When polar orthorhombic (Pca21) ZrO2 with Ge on 6.25% of the cation sites ((111) film with ε_xx = ε_yy = +1% in the film plane, one Zr30Ge2O64 SQS supercell, homogeneous reversal via space group Pbcm, O atoms traversing the cation planes) is calculated with HSE06 on r²SCAN+rVV10 geometries, the calculated electronic band gap (at the transition state) is 5.08 eV.
When Al-doped monoclinic ZrO2 (P21/c) with Al on 6.25% of cation sites and charge-compensating vacancies on 1.56% of O sites (on a (001) polar-phase template at -2% epitaxial strain, in its own energetically favored orientation, one Zr30Al2O63 quasirandom configuration) is calculated with GGA-PBEsol (remark: not checked against measurements), the calculated electronic band gap (counting any defect levels) is 3.55 eV.
We ran HSE06 on r²SCAN+rVV10 geometries on the 180° polarization domain wall on the (100) plane of orthorhombic Hf0.5Zr0.5O2 (space group No. 29, Pca2_1) (with the tetragonal pattern kept and the polar layers in register, cations ordered in planes that alternate along c, at -2% biaxial strain across the polar axis) (remark: not checked against measurements) and found that its calculated electronic band gap (of a single domain, on the supercell's k-mesh) is 5.65 eV, its calculated electronic band gap (with the walls, on the supercell's k-mesh) is 5.32 eV, its VBM energy measured from the VBM of a single domain is 0.18 eV and its conduction-band edge shift relative to a single domain is -0.15 eV.
We ran r²SCAN+rVV10 on TiO2:Ge (rutile, 1 Ge_Ti in 8 f.u.) (film orientation: (110), biaxial strain: +2%, SG: C2/m) (remark: not checked against measurements; for one orientation of the dopants) and found that its calculated electronic band gap is 2.18 eV.
When polar orthorhombic (Pca21) Hf0.5Zr0.5O2 with Gd on 6.25% of the cation sites and compensating vacancies on 1.56% of the O sites (stress-free, one quasi-random Hf15Zr15Gd2O63 cell, uniform polarization reversal through the tetragonal structure) is calculated with HSE06 on r²SCAN+rVV10 geometries (remark: the tetragonal structure is distorted; 4f levels left out), the calculated electronic band gap (at the transition state) is 5.26 eV.
We ran GGA-PBEsol on layered hexagonal (held flat) AlN with O on 12.5% of anion sites and compensating vacancies on 4.17% of cation sites (fully relaxed Al46N42O6 supercell) (remark: the same calculation in HSE06 missed its lab check) and found that its calculated electronic band gap (counting any defect levels) is 3.34 eV.
When Be-doped monoclinic HfO2 (P21/c) with Be on 3.12% of cation sites and charge-compensating vacancies on 1.56% of O sites (relaxed lattice parameters and positions (zero stress), one Hf31BeO63 SQS, no configurational averaging) is calculated with HSE06 on r²SCAN+rVV10 geometries (remark: not checked against measurements), the calculated electronic band gap (counting any defect levels) is 5.39 eV.
We ran HSE06 on r²SCAN+rVV10 geometries on the 180° domain wall on (11-20) in wurtzite AgI (the armchair inversion boundary, at +3% biaxial strain across the polar axis) (remark: not checked against measurements; small changes of the gap are unreliable) and found that its calculated electronic band gap (of a single domain, on the supercell's k-mesh) is 2.56 eV, its calculated electronic band gap (with the walls, on the supercell's k-mesh) is 2.50 eV, its VBM energy measured from the VBM of a single domain is -0.01 eV and its conduction-band edge shift relative to a single domain is -0.07 eV.